First-principles data

DFT (r2SCAN) gives a Co substitutional on Ir in IrMnTi₄ (P4/mmm, no. 123) (1 in 4) a N(E) within ~0.4 eV of E_F of 1.050 states/eV per atom, a near-E_F spin polarization of -24.15 %, a total spin moment m_s of the cell of 5.829 μB and a max. atomic spin moment m_s of 1.585 μB.

hybrid DFT (HSE06) predicts that neutral antisite Ti on the Mo sublattice in MoTiCN (P-3m1, no. 164) (32-atom cell) has a N(E) within ~0.4 eV of E_F of 0.358 states/eV per atom.

optB88-vdW gives a neutral Zn-on-Al antisite in BaPdZnAl (R3m) (32-atom cell) a N(E) within ~0.4 eV of E_F of 0.713 states/eV per atom.

DFT (LDA) gives a Br substitutional on Se (site 4 of 4) in MoNbTa₂Se₈ (Imm2, no. 44) (1 in 16) (remark: doubtful: the cells may differ in a second way, such as a distortion that only some of them made, so their differences needn't come from the stated change) a N(E) within ~0.4 eV of E_F of 0.524 states/eV per atom.

DFT (LDA) gives a Ga substitutional on In (5-fold site) in In₂Ag₂Ca (Fmmm, no. 69) (1 in 12) a N(E) within ~0.4 eV of E_F of 0.446 states/eV per atom.

DFT-PBEsol predicts that In₃MgCa₄ (R-3m, no. 166) has a N(E) within ~0.4 eV of E_F of 0.509 states/eV per atom.

DFT (r2SCAN) gives O substituting for N in rock-salt ZrN (Fm-3m) (1 in 16) a N(E) within ~0.4 eV of E_F of 0.311 states/eV per atom.

DFT-PBEsol gives Mo₂Nb₂CN₃ (P3m1, no. 156) a N(E) within ~0.4 eV of E_F of 0.413 states/eV per atom.

DFT-PBEsol predicts that a Se substitutional on S in InSc₂S₄ (I4₁/amd, no. 141) (1 in 16) has a N(E) within ~0.4 eV of E_F of 0.386 states/eV per atom.

DFT (r2SCAN) predicts that ZrHfCu₄Te₆ (Cm, no. 8) has a N(E) within ~0.4 eV of E_F of 0.087 states/eV per atom.

hybrid DFT (HSE06) predicts that Al₃InB₄As₈ (Cm, no. 8) has a N(E) within ~0.4 eV of E_F of 0.038 states/eV per atom.

DFT (r2SCAN) predicts that Bi2O2Te (I4/mmm) has a N(E) within ~0.4 eV of E_F of 0.048 states/eV per atom.

r²SCAN+SOC gives a neutral Y-site vacancy in Y₂SiS (I4₁/amd, no. 141) (32-atom cell) a N(E) within ~0.4 eV of E_F of 0.379 states/eV per atom.

rVV10 gives Sn₂TaS₄Se₂ (P-3m1, no. 164) a N(E) within ~0.4 eV of E_F of 0.284 states/eV per atom.

DFT (r2SCAN) gives the neutral As self-interstitial in Pd₅LaCaAs₂ (P4/mmm, no. 123) (36-atom cell) a N(E) within ~0.4 eV of E_F of 0.362 states/eV per atom.

DFT-PBEsol gives In₅N₂PAs₂ (Cm, no. 8) a N(E) within ~0.4 eV of E_F of 0.107 states/eV per atom.

DFT-PBEsol predicts that a Si substitutional on O (site 1 of 2) in Ni₄BaO₈ (R-3m, no. 166) (1 in 16) (remark: doubtful) has a N(E) within ~0.4 eV of E_F of 0.442 states/eV per atom, a near-E_F spin polarization of 21.94 %, a total spin moment m_s of the cell of 4.144 μB and a max. atomic spin moment m_s of 1.115 μB.

DFT-PBEsol predicts that Fe substituting for Cr in KCr4O8 (I4/m) (25% Fe) has a N(E) within ~0.4 eV of E_F of 0.557 states/eV per atom, a near-E_F spin polarization of 16.59 %, a total spin moment m_s of the cell of 8.379 μB and a max. atomic spin moment m_s of 1.975 μB.

BLYP gives a neutral Sr-site vacancy in Mg₅Sr (P4/mmm, no. 123) (54-atom cell) a N(E) within ~0.4 eV of E_F of 0.506 states/eV per atom.

DFT (r2SCAN) gives TaW4 (I4/m) a N(E) within ~0.4 eV of E_F of 0.360 states/eV per atom.

DFT (r2SCAN) predicts that HoPdBi (F-43m) has a N(E) within ~0.4 eV of E_F of 1.643 states/eV per atom, a near-E_F spin polarization of -77.34 % and a max. atomic spin moment m_s of 3.577 μB.

hybrid DFT (HSE06) gives a Mo substitutional on Au in Au₂Nb₃ (I4/mmm, no. 139) (1 in 10) a N(E) within ~0.4 eV of E_F of 0.527 states/eV per atom.

r²SCAN+SOC gives In substituting for Al (site 2 of 3) in La2Au3AgAl4 (C222) (1 in 12) a N(E) within ~0.4 eV of E_F of 0.490 states/eV per atom.

HSEsol predicts that a neutral Sr-site vacancy in AgSrO₂ (P4/mmm, no. 123) (32-atom cell) has a N(E) within ~0.4 eV of E_F of 0.172 states/eV per atom.

hybrid DFT (HSE06) predicts that Nb substituting for Ta in TaTi3Si2Ge2 (Pmm2) (1 in 4) has a N(E) within ~0.4 eV of E_F of 0.391 states/eV per atom.

hybrid DFT (HSE06) gives neutral antisite Ge on the Ir sublattice in IrMgSrGe₂ (I-4m2, no. 119) (25-atom cell) a N(E) within ~0.4 eV of E_F of 0.344 states/eV per atom.

HSE12 predicts that AlAu₆Y (C2/m, no. 12) has a N(E) within ~0.4 eV of E_F of 0.229 states/eV per atom.

optB88-vdW predicts that LaSrAs₂O₈ (I-4, no. 82) has a N(E) within ~0.4 eV of E_F of 0.762 states/eV per atom.

mBEEF predicts that ZrPtCuAl (F-43m) has a N(E) within ~0.4 eV of E_F of 0.366 states/eV per atom.

DFT (r2SCAN) predicts that Te substituting for Se (site 1 of 2) in Y8C3NSe4 (R-3m) (1 in 8) has a N(E) within ~0.4 eV of E_F of 0.172 states/eV per atom.

r²SCAN+D3(BJ) gives a neutral La interstitial in La6IrTe2 (P31m) (27-atom cell) a N(E) within ~0.4 eV of E_F of 0.900 states/eV per atom.

DFT (LDA) predicts that GaZn₂CuSe₄ (R3m, no. 160) has a N(E) within ~0.4 eV of E_F of 0.205 states/eV per atom.